Calculated properties

bare Cu(111), triethylaluminium adsorbed on a full inhibitor layer of butanethiol (bound by BuSH → C4H9S* + ½ H2; 6.1 per nm²), 1.48 nm² cell, gas at 10 Pa by transition-state theory on r2SCAN+rVV10 (remark: not checked against measurements; with estimated vibrations) => log10(θ) at adsorption-desorption equilibrium for the intact molecule, 250 °C, reactions ignored -9.5
clean Ru(0001), (cyclopentadienyl)tris(dimethylamido)hafnium adsorbed on a full inhibitor layer of (dimethylamino)dimethyl(octyl)silane (bound by SiMe2(nOct)(NMe2) → SiC12H28N* + ½ H2; 1.9 per nm²), less one molecule per cell,, cell footprint 1.57 nm², gas pressure set to 10 Pa by transition-state theory on r2SCAN+rVV10 (remark: not checked against measurements; a better pose may have been missed; the inhibitors move aside, over an unknown barrier; the reference layer relaxed to a lower form; with estimated vibrations) => log10(θ) at adsorption-desorption equilibrium for the intact molecule, 250 °C, reactions ignored -2.2
clean Rh(111), reaction [C6H5N]H* + Ru(EtCp)2 → [C6H5N]Ru(EtCp)* + EtCpH (Ru(EtCp)2 = bis(ethylcyclopentadienyl)ruthenium) at a full inhibitor layer of aniline (bound by aniline → C6H6N* + ½ H2; 3.0 per nm²), 0.99 nm² surface unit cell by optB88-vdW//r2SCAN+rVV10 (remark: not checked against measurements; its electronic state is in doubt; r2SCAN+rVV10's magnetism here may be an artefact) => E_TS − E(separated reactants) 1.04 eV, ΔE_rxn (separated reactants → adsorbed products) 0.87 eV, overall energy change of reaction from isolated reactants to isolated products 1.61 eV
NH2-terminated α-cristobalite SiO2(101) (4.9 NH2/nm²), reaction N-H* + HfCp(NMe2)3 → N-Hf(C5H5)(NMe2)2* + HNMe2 (HfCp(NMe2)3 = (cyclopentadienyl)tris(dimethylamido)hafnium), 1.63 nm² surface unit cell by HSE06-D3(BJ)//r2SCAN+rVV10 (remark: not checked against measurements; the slab has a lower form; the surface is metastable, as it has a lower form) => ΔE_rxn (separated reactants → adsorbed products) -0.93 eV, overall energy change of reaction from isolated reactants to isolated products -0.77 eV, overall reaction energy, separated reactants to separated products (annealed surface) -0.90 eV, desorption energy of the gaseous by-product 0.15 eV
amorphous Al2O3 surface with an OH density of 7.2 nm⁻², reaction SiHCl3 → SiHCl2* + Cl* (with one of the surface's OH pulled off it and onto the Si, so that the unit has no bond to the surface), 1.11 nm² surface unit cell by r2SCAN+rVV10 (remark: a product has no bond to the surface, and might desorb; one patch of a glass that a learned potential made; other bonds change too; the slab has a lower form) => Si–O bond length of the newly formed bond in the product 1.59 Å, Cl–Al bond length of the newly formed bond in the product 2.67 Å
clean W(110), (cyclopentadienyl)trimethoxohafnium adsorbed on a full inhibitor layer of butanethiol (bound by BuSH → C4H9S* + ½ H2; 6.1 per nm²), cell footprint 1.48 nm², gas pressure set to 10 Pa by transition-state theory on r2SCAN+rVV10 (remark: not checked against measurements; with estimated vibrations) => log10(θ) at adsorption-desorption equilibrium for the intact molecule, 250 °C, reactions ignored -11.0
amorphous HfO2 surface with an OH density of 6.7 nm⁻², reaction O-H* + HfCp(OMe)3 → O-Hf(C5H5)(OMe)2* + MeOH (HfCp(OMe)3 = (cyclopentadienyl)trimethoxohafnium) at a full inhibitor layer of aniline (bound by aniline + OH* → C6H6N* + H2O; 4.2 per nm²), cell footprint 1.19 nm², gas pressure set to 10 Pa by transition-state theory on HSE06-D3(BJ)//r2SCAN+rVV10 (remark: not checked against measurements; a surface atom is drawn up, over an unknown barrier; an unconfirmed saddle; one patch of a glass that a learned potential made; with estimated vibrations) => log10 of the net turnover frequency in s⁻¹ at 150 °C, neglecting competing reactions -27.9, log10 of the net turnover frequency in s⁻¹ at 250 °C, neglecting competing reactions -24.0, log10 of the net turnover frequency in s⁻¹ at 350 °C, neglecting competing reactions -21.3
clean Mo(110), reaction Ta(NtBu)(NMe2)3 → C10H26N4Ta* + H* (by C-H scission; Ta(NtBu)(NMe2)3 = (tert-butylimido)tris(dimethylamido)tantalum) at a full inhibitor layer of aniline (bound by aniline → C6H6N* + ½ H2; 2.6 per nm²), cell footprint 1.54 nm², gas pressure set to 10 Pa by transition-state theory on rev-vdW-DF2//r2SCAN+rVV10 (remark: not checked against measurements; an unconfirmed saddle; with estimated vibrations) => log10 of the surface reaction rate constant relative to the adsorbed state, k in s⁻¹, T = 250 °C -6.2
bare Pt(111), reaction [C4H9S]* + MoCl5 → Cl* + [C4H9S]MoCl4 at a full inhibitor layer of butanethiol (bound by BuSH → C4H9S* + ½ H2; 5.4 per nm²), 1.67 nm² cell by r2SCAN+rVV10 => reacting Mo-S distance at the transition state 2.28 Å, reacting Mo-Cl distance at the transition state 3.15 Å, reacting Cl-Pt distance at the transition state 2.44 Å
model native oxide of Mo: a-MoO3, 4.1 OH nm⁻², dicarbonyl(methylcyclopentadienyl)(nitrosyl)molybdenum adsorbed, 1.46 nm² surface unit cell by r2SCAN+rVV10 (remark: not checked against measurements; one patch of a glass that a learned potential made) => adsorption energy for molecular (undissociated) adsorption, negative if favourable -1.12 eV
TiN(100) (clean surface), reaction C4H3S* + H2 → thiophene + H* at a full inhibitor layer of thiophene (bound by thiophene → C4H3S* + ½ H2; 3.9 per nm²), cell footprint 1.78 nm², gas pressure set to 10 Pa by transition-state theory on r2SCAN+rVV10 (remark: this method missed its lab check on layers' densities and losses; other bonds change too) => log10 of the net turnover frequency in s⁻¹ at 150 °C, neglecting competing reactions -3.0, log10 of the net turnover frequency in s⁻¹ at 250 °C, neglecting competing reactions -2.0, log10 of the net turnover frequency in s⁻¹ at 350 °C, neglecting competing reactions -1.3, log10 of the net turnover frequency in s⁻¹ at 450 °C, neglecting competing reactions -0.8
Si0.5Ge0.5(100) whose mixed Si-Ge dimers bear OH on Si and H on Ge, on alternating sides of the row, tricarbonyl(trimethylenemethane)ruthenium adsorbed, 1.22 nm² surface unit cell by transition-state theory on optB88-vdW//r2SCAN+rVV10 (remark: not checked against measurements; one random arrangement of the alloy) => Arrhenius activation energy of molecular desorption at 250 °C 0.62 eV, base-10 logarithm of the rate constant for desorption of the intact molecule in s⁻¹ at 150 °C 10.1, base-10 logarithm of the rate constant for desorption of the intact molecule in s⁻¹ at 250 °C 11.6, base-10 logarithm of the rate constant for desorption of the intact molecule in s⁻¹ at 350 °C 12.5, base-10 logarithm of the rate constant for desorption of the intact molecule in s⁻¹ at 450 °C 13.2
(0001)-oriented hexagonal La2O3 with a hydroxyl-terminated surface carrying 10.0 OH sites per nm², tricarbonyl(trimethylenemethane)ruthenium adsorbed on a full inhibitor layer of butanethiol (bound by BuSH + OH* → C4H9S* + H2O; 5.8 per nm²), less one molecule per cell,, 1.20 nm² surface unit cell by optB88-vdW//r2SCAN+rVV10 (remark: not checked against measurements; the slab has a lower form; the surface has many forms, and lower ones may exist) => adsorption energy for molecular (undissociated) adsorption, negative if favourable -0.86 eV
amorphous InGaZnO4 surface with an OH density of 6.9 nm⁻², reaction O-H* + Ru(EtCp)2 → O-Ru(EtCp)* + EtCpH (Ru(EtCp)2 = bis(ethylcyclopentadienyl)ruthenium) at a full inhibitor layer of aniline (bound by aniline + OH* → C6H6N* + H2O; 4.3 per nm²), less one molecule per cell,, 1.16 nm² surface unit cell by HSE06-D3(BJ)//r2SCAN+rVV10 (remark: not checked against measurements; a spectator ligand has slipped on or left its metal; one patch of a glass that a learned potential made; the slab has a lower form) => ΔE_rxn (separated reactants → adsorbed products) 2.69 eV
OH-covered wurtzite CoO(0001) (5.7 bridging OH/nm²) as a model for the native oxide on Co, reaction O-H* + Ru(tmm)(CO)3 → O-Ru(CO)3(tmm·H)* (Ru(tmm)(CO)3 = tricarbonyl(trimethylenemethane)ruthenium) at a full inhibitor layer of butylphosphonic acid (bound by BuPO3H2 → PC4H10O3* + H*; 2.8 per nm²), cell footprint 1.40 nm², gas pressure set to 10 Pa by transition-state theory on HSE06-D3(BJ)//r2SCAN+rVV10 (remark: not checked against measurements; a higher saddle may lie on the way; a product has no bond to the surface, and might desorb; a surface atom is drawn up, over an unknown barrier; an unconfirmed saddle; other bonds change too; the true top may be higher; with estimated vibrations) => log10 k_r (reverse reaction, k_r in s⁻¹) at 250 °C 6.3
bare WC(0001), ending in W, reaction RuCp2 → C10H9Ru* + H* (by C-H scission; RuCp2 = bis(cyclopentadienyl)ruthenium), 0.88 nm² cell by r2SCAN+rVV10 (remark: this method missed its lab check on barriers; a lower, reacted state exists; the adsorbed molecule has a nearly broken bond; the saddle may be that of another motion) => reaction barrier from the adsorbed state 0.46 eV